Simulation summary

Within PBEsol, V₂Ru₃Fe₃ (space group R3m) is found to have a density of states within about 0.4 eV of the Fermi level of 0.837 states/eV per atom, a spin polarisation near the Fermi level of -7.93 % and a largest spin moment on one atom of 2.909 μB. Within HSE06, a two-dimensional structure of Li₂OsCl₆ (space group R-3) (1-layer slab) (remark: doubtful) is found to have an electron affinity of 5.77 eV. A thin film exposing the (11-20) face of KRhF₆ (with a thickness of about 8 Å) was studied in r2SCAN, where its electron affinity equals 7.88 eV. Within PBEsol, Lu substituting for Pt in half-Heusler TiPtGe (space group F-43m) (12.5% Lu) is found to have a net spin moment of the cell of 3 μB. Within r2SCAN, neutral Nb_Te (next to 3 Cu and 1 Nb) in Cu₆NbWTe₈ (space group P-4m2) (pure-element reservoirs, 32-atom supercell) is found to have a defect formation energy of 4.44 eV. Ir₂Ni (space group I4/mmm) was studied in r2SCAN, where its volume equals 13.1 Å³/atom. Within r2SCAN+SOC, the (110) surface of CaYPt2 (space group Amm2) (10.0 Å film) (remark: doubtful: it includes the strain energy of another functional's geometry) is found to have a surface energy of 0.99 J/m2. In₆Al₇ (space group R-3m) was studied in HSE06, where its density of states within about 0.4 eV of the Fermi level equals 0.381 states/eV per atom.